When the bond scission of adsorbed BNB that gives BN* and B* on molybdenum (321) is calculated with RPBE//rev-vdW-DF2 (remark: not checked against measurements), the reaction energy (each species adsorbed separately) is -0.67 eV.
When adsorbed SiCl2 on the silicon-terminated (210) surface of TiSi (indexed with b < c < a) is calculated with detailed balance with unit sticking on optB88-vdW//rev-vdW-DF2 (remark: the same calculation in rev-vdW-DF2 missed its lab check on binding energies), the log10 of the desorption rate constant in s⁻¹ (200 °C) is -7.8, the log10 of the desorption rate constant in s⁻¹ (300 °C) is -3.5 and the log10 of the desorption rate constant in s⁻¹ (400 °C) is -0.5.
When hydrogen at the oxygen position in bixbyite diindium trioxide (N_defect = 1e20 cm^-3, charge state +1, free-carrier scattering omitted) is calculated with r2SCAN + T-matrix and Boltzmann transport (remark: this method missed its lab check on dopants that give free carriers; rough, as an atom is too loosely held to be harmonic), the lattice thermal conductivity at 300 K (with only the defect's mass change) is 13.4 W/(m K).
When a free-standing α-PbO2-type (Pbcn) TiO2(001) slab with 5 cation layers (Miller indices referred to a 4.5 × 5.5 × 4.9 Å cell, clean surface) is calculated with r2SCAN+rVV10 (remark: not checked against measurements), the mean bond length of O bound to 2 cations (at the surface) is 1.84 Å, the mean Bader charge of O bound to 2 cations (at the surface) is -1.09 e, the mean bond length of O bound to 3 cations (at the surface) is 2.02 Å and the mean Bader charge of O bound to 3 cations (at the surface) is -1.22 e.
We ran HSE06 ΔSCF on r2SCAN geometries on a Ga atom (with a share of the trapped electrons; neighbours O at 1.86, 1.90, 2.01 and 2.18 Å; nearest metal In at 2.65 Å; 1.58 Å from the defect) at an O vacancy (charge 0; the missing O was bonded to 1 In and 3 Ga; nearest metals In at 1.5 Å, Ga at 1.6 Å, Ga at 2.7 Å, Ga at 2.7 Å and Ga at 3.1 Å) in amorphous In-Ga oxide (In:Ga = 1:1) (remark: not checked against measurements; a learned potential made the glass; includes a lasting rearrangement of the glass) and found that its core-level Ga 2p binding-energy shift (relative to its element's mean in the defect-free film) is -0.34 eV.
We ran HSE06 on a zinc antisite on the gallium site in indium gallium zinc oxide (InGaZnO4) (space group P2/m) (cation-ordered cell, minimum-energy defect configuration for every charge state) (remark: the supercell may bias an open shell's anisotropy; not checked against measurements) and found that its lowest principal value of the elastic dipole (positive if it expands the crystal) (charge +1, Fermi level at the valence band top) is 5.5 eV, its middle principal value of the elastic dipole (positive if it expands the crystal) (charge +1, Fermi level at the valence band top) is 7.5 eV and its highest principal value of the elastic dipole (positive if it expands the crystal) (charge +1, Fermi level at the valence band top) is 8.9 eV.
When the gas-phase dissociative ionization e⁻ + AlH(SiH3) → AlH⁺ + SiH3 + 2 e⁻ is calculated with CCSD(T)//ωB97X-D3(BJ) (remark: not checked against measurements), the thermochemical threshold energy at 0 K is 9.78 eV.
We ran harmonic transition-state theory on RPBE//rev-vdW-DF2 on adsorbed TiHCl3 + adsorbed H → adsorbed TiCl3 + adsorbed H2 on Al-terminated Al3Ti(110) (remark: the saddle is only one stage's, and another may be higher; DFT didn't follow the whole path) and found that its log10 of the forward rate constant in s⁻¹ (200 °C, per site at unit coverages) is 5.1, its log10 of the forward rate constant in s⁻¹ (300 °C, per site at unit coverages) is 6.6, its log10 of the forward rate constant in s⁻¹ (400 °C, per site at unit coverages) is 7.6 and its log10 of the backward rate constant in s⁻¹ (300 °C, per site at unit coverages) is 5.5.
When charge-compensated Nd-doped tetragonal HfO2 (P42/nmc) with Nd on 6.25% of cation sites and vacancies on 1.56% of O sites (epitaxial constraint: polar phase (111), biaxial strain -2%, orientation of lowest energy for this phase, 1 SQS, Hf30Nd2O63) is calculated with r2SCAN (remark: not checked against measurements; the tetragonal cell is distorted, and is tetragonal only on average), the mean optical permittivity is 4.70.
When the etch step *SnF + *O + HF(g) + H2O(g) → *SnF-F + *O-H + H2O(g) (HF splitting its H-F bond over SnF and O, with H2O as the proton's relay) on SnO2(110) (rutile, fluorinated, terminal F: 4.7 nm⁻², bridging F: 4.7 nm⁻²) (1.29 nm² slab cell) is calculated with HSE06-D3(BJ)//r2SCAN+rVV10 (remark: not checked against measurements; other bonds change too; sensitive to the slab's thickness), the reaction energy (from the separated reactants to the separated products, at the best site found) is 1.28 eV.
We ran HSE06 on r2SCAN geometries on an O atom (bonded to 1 In and 3 Zn; 2.76 Å from the defect) at interstitial H (charge -1; as H on metal; nearest metals Zn at 1.6 Å, Zn at 1.8 Å, In at 2.9 Å, Zn at 3.0 Å and In at 3.3 Å) in amorphous In-Ga-Zn-O (In:Ga:Zn = 1:1:4) (remark: such values missed their lab check; a learned potential made the glass; usually not the lowest form at this charge) and found that its quadrupole coupling C_Q of ¹⁷O is -2.42 MHz.
When the α-MoO3(010)-supported Ir_2 cluster (bare support) (no reaction with the surface) is calculated with rev-vdW-DF2 (remark: the same calculation in r2SCAN+rVV10 missed its lab check; an atom lies within the surface), the energy of the heaped or upright form less the flat-lying form is 1.80 eV.